DFT results

Crystal; Space group; Case; Theory; Remark; Result
rhombohedral Ti2Ru4PtAl3; R3m, rhombohedral; (11-20) surface plane, 8.5 Å film; HSE12; -; vacuum work function 4.52 eV
hexagonal MgCdZnS3; P6_3mc, hexagonal; (10-10) surface plane, 3.4 Å film; HSE06; -; computed minimum direct energy gap 2.371 eV
tetragonal Sc2GaSn3; I4_1/amd, tetragonal; (1 0 1) surface plane, 8.2 Å film; PBEsol; -; surface energy γ 1.17 J m-2
orthorhombic La5Si3O; Fmmm, orthorhombic; sulfur-for-oxygen substitution, 1 in 4; r2SCAN; doubtful: two programs disagree under PBEsol; substitution energy 2.89 eV
orthorhombic SnSi3CGe3; Amm2, orthorhombic; (0 1 0) surface plane, 12.3 Å film; r2SCAN; -; average DOS within approximately ±0.2 eV of the Fermi level 0.256 states/eV per atom
SrGa5; P6/mmm; (11-20) surface, 6.8 Å film; r2SCAN; -; vacuum work function 3.55 eV
orthorhombic TaTi3C4; Cmmm, orthorhombic; -; r²SCAN+SOC; -; average DOS within approximately ±0.4 eV of the Fermi level 0.221 states/eV per atom
trigonal InAl3B2P6; P3m1, trigonal; neutral vacant phosphorus site (site 6 of 6), 36-atom cell; r²SCANh; doubtful; computed largest spacing between adjacent energy levels near the Fermi level 0.771 eV
monoclinic In2Ga2N3As; Cm, monoclinic; (0 1 0) surface plane, 6.8 Å film; HSE06; -; computed minimum direct energy gap 1.318 eV
tetragonal Ti2Rh; I4/mmm, tetragonal; (0 0 1) surface plane, 9.7 Å film; r²SCAN+D3(BJ)-ATM; -; average DOS within approximately ±0.2 eV of the Fermi level 1.397 states/eV per atom
tetragonal HfTi2Si2; P4/mbm, tetragonal; (1 0 0) surface plane, 6.9 Å film; PBEsol; -; vacuum work function 4.00 eV
orthorhombic BaSrAu4; Immm, orthorhombic; -; BEEF-vdW; -; computed energy gap 0.00 eV